DFT results

Q: What does r2SCAN+rVV10 give for BeSnN2 [Pna21]?
A: The density is 5.95 g/cc, the energy relative to competing phases is 12 meV/atom and the cohesive energy is 4.76 eV atom⁻¹.

Task: estimate the r2SCAN+rVV10 result for RaBa4O5 [P63/mmc].
Answer: density 6.88 g/cc and cohesive energy 5.26 eV atom⁻¹

Q: What does DFT (r2SCAN) give for HfNbO4 [P21/c]?
A: The density is 7.75 g/cc, the energy relative to competing phases is 47 meV/atom and the cohesive energy is 7.28 eV atom⁻¹.

Q: What does r2SCAN+rVV10 give for Ca7Cd4Sb4Te5 [R-3m]?
A: The density is 5.08 g/cc, the energy relative to competing phases is 6 meV/atom and the cohesive energy is 3.46 eV atom⁻¹.

Q: What does DFT (PBEsol) give for Sc2BeAs [Pmmn]?
A: The density is 3.91 g/cc, the energy relative to competing phases is 169 meV/atom and the DOS at EF is 0.61 per eV per atom.

Q: What does DFT (r2SCAN) give for Sc4Ta2C5 [Cm]?
A: The density is 6.84 g/cc, the energy relative to competing phases is 22 meV/atom, the cohesive energy is 7.14 eV atom⁻¹ and the DOS at EF is 0.30 per eV per atom.

Q: What does r2SCAN+U give for LiCuO2 [P21/c]?
A: The density is 4.69 g/cc and the energy relative to competing phases is 24 meV/atom.

Q: What does DFT (r2SCAN) give for LaY3N4 [Pmn21]?
A: The density is 5.24 g/cc, the energy relative to competing phases is 123 meV/atom and the cohesive energy is 6.16 eV atom⁻¹.

Q: What does DFT (r2SCAN) give for KRhGeSeS3 [R-3]?
A: The density is 3.50 g/cc, the energy relative to competing phases is 29 meV/atom and the cohesive energy is 3.83 eV atom⁻¹.

Task: estimate the DFT (r2SCAN) result for NbCoRu [P63/mmc].
Answer: density 10.24 g/cc, energy relative to competing phases 36 meV/atom, cohesive energy 5.99 eV atom⁻¹ and DOS at EF 0.58 per eV per atom

Q: What does DFT (r2SCAN) give for ThFeAl [P-62m]?
A: The density is 8.72 g/cc, the energy relative to competing phases is 66 meV/atom, the cohesive energy is 4.92 eV atom⁻¹ and the DOS at EF is 0.61 per eV per atom.

When KAgSe (PbFCl type, P4/nmm) is measured, the density is 4.84 g/cm³ (X-ray density, X-ray diffraction).
Q: What does r2SCAN+rVV10 give for KAgSe [P63/mmc]?
A: The density is 4.73 g/cc, the energy relative to competing phases is -20 meV/atom and the cohesive energy is 3.07 eV atom⁻¹.

Q: What does DFT (r2SCAN) give for CrW5O18 [P21]?
A: The density is 6.35 g/cc, the energy relative to competing phases is 23 meV/atom and the cohesive energy is 6.12 eV atom⁻¹.

Experimentally, MgB2 (P6/mmm) has a density of 2.57 g/cm³ (hexagonal, 298 K).
Task: estimate the revTPSS result for AlB2-type MgB2 [P6/mmm].
Answer: density 2.67 g/cc and DOS at EF 0.23 per eV per atom

Task: estimate the DFT (r2SCAN) result for LiAu14Zn10In3 [P1].
Answer: density 13.32 g/cc, energy relative to competing phases 37 meV/atom, cohesive energy 2.78 eV atom⁻¹ and DOS at EF 0.19 per eV per atom

Task: estimate the DFT (r2SCAN) result for BiFeCl4 [P4/nnc].
Answer: density 3.89 g/cc, energy relative to competing phases 31 meV/atom and cohesive energy 3.05 eV atom⁻¹

Task: estimate the DFT (r2SCAN) result for LiPr2Ni2 [P4/mbm].
Answer: density 6.16 g/cc and DOS at EF 0.742 per eV per atom

Task: estimate the DFT (r2SCAN) result for TiFeSi2 [Pbam].
Answer: density 5.19 g/cc, energy relative to competing phases -16 meV/atom, cohesive energy 5.24 eV atom⁻¹ and DOS at EF 0.47 per eV per atom

Q: What does DFT (r2SCAN) give for LuHf2B6 [R-3m]?
A: The density is 10.77 g/cc, the energy relative to competing phases is 6 meV/atom, the cohesive energy is 7.00 eV atom⁻¹ and the DOS at EF is 0.16 per eV per atom.

Q: What does r2SCAN+rVV10 give for NaLiSn3O7 [P-1]?
A: The density is 5.26 g/cc, the energy relative to competing phases is 99 meV/atom and the cohesive energy is 4.66 eV atom⁻¹.

Task: estimate the DFT (r2SCAN) result for Be3WN4 [Pmn21].
Answer: density 6.23 g/cc, energy relative to competing phases -10 meV/atom and cohesive energy 5.79 eV atom⁻¹

Task: estimate the r2SCAN+D4 result for Sb2SeS2 [R-3m].
Answer: density 5.04 g/cc and energy relative to competing phases 78 meV/atom

Task: estimate the r2SCAN+rVV10 result for LaBi3O9 [P-31m].
Answer: density 7.53 g/cc, energy relative to competing phases 174 meV/atom and cohesive energy 4.29 eV atom⁻¹

Q: What does DFT (r2SCAN) give for Ti2NiCu3Al2 [Pn-3m]?
A: The density is 6.32 g/cc, the energy relative to competing phases is 3 meV/atom, the cohesive energy is 4.52 eV atom⁻¹ and the DOS at EF is 0.45 per eV per atom.

Task: estimate the DFT (r2SCAN) result for Ca4Lu2O7 [P-1].
Answer: density 5.56 g/cc, energy relative to competing phases 67 meV/atom and cohesive energy 6.24 eV atom⁻¹

Q: What does r2SCAN+rVV10 give for ordered Cs0.5Na0.5Ba2Ta3O10 [P4mm]?
A: The density is 7.18 g/cc, the energy relative to competing phases is 51 meV/atom and the cohesive energy is 6.86 eV atom⁻¹.

As measured, PtCu (hongshiite, R-3m) has a density of 15.75 g/cm³.
Task: estimate the DFT (r2SCAN) result for PtCu [P4/mmm].
Answer: density 15.93 g/cc, energy relative to competing phases 31 meV/atom, cohesive energy 4.94 eV atom⁻¹ and DOS at EF 0.79 per eV per atom

Q: What does DFT (r2SCAN) give for Sn3Ge(HPO3)4 [P1]?
A: The density is 3.21 g/cc, the energy relative to competing phases is 36 meV/atom and the cohesive energy is 4.54 eV atom⁻¹.

Q: What does r2SCAN+rVV10 give for Rb2Tl2Hf5O12 [P-3]?
A: The density is 8.31 g/cc and the cohesive energy is 6.54 eV atom⁻¹.

Experiment gives Pd7Se4 (P21212) a density of 9.39 g/cm³ (annealed at 405 C).
Task: estimate the DFT (r2SCAN) result for Pd7Se4 [P21212].
Answer: density 9.12 g/cc, energy relative to competing phases -6 meV/atom, cohesive energy 3.83 eV atom⁻¹ and DOS at EF 0.44 per eV per atom

Q: What does r2SCAN+rVV10 give for CrMoO6 [P-1]?
A: The density is 4.27 g/cc, the energy relative to competing phases is 63 meV/atom and the cohesive energy is 5.19 eV atom⁻¹.

Task: estimate the r2SCAN+rVV10 result for BaBiSbTe [R3m].
Answer: density 6.62 g/cc, energy relative to competing phases 187 meV/atom and cohesive energy 3.40 eV atom⁻¹